First-principles data

Crystal & Space group & Functional & Result \\
\hline
tetragonal HgAl$_{2}$S$_{4}$ & I-4, No. 82 & DFT (r2SCAN) & effective hole mass m$_{h}$* along the direction of largest mass 2.46 m0; energy separation to the next band at the valence band maximum 0.33 eV; minimum same-k energy spacing from the lowest conduction band to the next near the conduction band minimum 1.49 eV; minimum VB1–VB2 splitting over states near the VBM 0.16 eV; absolute CBM offset between spin channels 0.00 eV; absolute VBM offset between spin channels 0.00 eV \\
defect chalcopyrite ZnGa$_{2}$Te$_{4}$ & - & r2SCAN+rVV10 & effective hole mass m$_{h}$* along the direction of largest mass 0.54 m0; energy separation to the next band at the valence band maximum 0.00 eV; smallest splitting between the lowest and next conduction bands near the conduction band minimum 0.06 eV; minimum VB1–VB2 splitting over states near the VBM 0.00 eV; complexity factor N$_{v}$*K* for electrons 1.0 \\
B1 CaTe & - & DFT (r2SCAN) & effective hole mass m$_{h}$* along the direction of largest mass 0.611 m0; energy separation to the next band at the valence band maximum 0.00 eV \\
BaPb4Se5 & I4/mmm & r2SCAN+rVV10 & effective hole mass m$_{h}$* along the direction of largest mass 0.55 m0; energy separation to the next band at the valence band maximum 0.25 eV; smallest splitting between the lowest and next conduction bands near the conduction band minimum 0.01 eV; minimum VB1–VB2 splitting over states near the VBM 0.10 eV; average effective mass of the heavier carrier 0.27 m0 \\
cubic Cs$_{2}$LuAuI$_{6}$ & Fm-3m, No. 225 & r2SCAN+rVV10 & effective hole mass m$_{h}$* along the direction of largest mass 0.62 m0; energy separation to the next band at the valence band maximum 0.00 eV; smallest splitting between the lowest and next conduction bands near the conduction band minimum 1.99 eV; minimum VB1–VB2 splitting over states near the VBM 0.00 eV \\
rhombohedral TlBiTe$_{2}$ & R-3m, No. 166 & DFT (r2SCAN) & effective hole mass m$_{h}$* along the direction of largest mass 0.25 m0; energy separation to the next band at the valence band maximum 1.08 eV; smallest splitting between the lowest and next conduction bands near the conduction band minimum 0.54 eV; minimum VB1–VB2 splitting over states near the VBM 0.62 eV; r2SCAN n-type Fermi surface complexity factor N$_{v}$*K* 0.90 \\
rhombohedral ZrSnO$_{3}$ & R-3, No. 148 & DFT (r2SCAN) & effective hole mass m$_{h}$* along the direction of largest mass 0.89 m0; m*$_{DOS}$,h 0.62 m0; energy separation to the next band at the valence band maximum 2.23 eV; minimum VB1–VB2 splitting over states near the VBM 1.92 eV; mean in-plane effective mass of holes m$_{h}$* 0.54 m0 \\
hexagonal NaNbO$_{2}$ & P-6m2, No. 187 & DFT (r2SCAN) & effective hole mass m$_{h}$* along the direction of largest mass 1.08 m0; smallest splitting between the lowest and next conduction bands near the conduction band minimum 0.13 eV; absolute CBM offset between spin channels 0.00 eV; absolute VBM offset between spin channels 0.00 eV \\